{"compound": "Lu1 Nb1 Se4", "space_group": "C2/c", "system": "biaxially strained by +0.5% in the (001) plane", "method": "PET-OMat-S (machine-learned potential)", "energy relative to the unstrained structure [meV atom⁻¹]": 0.250, "direction-averaged in-plane stress σ_ip (positive for tension) [GPa]": 0.328}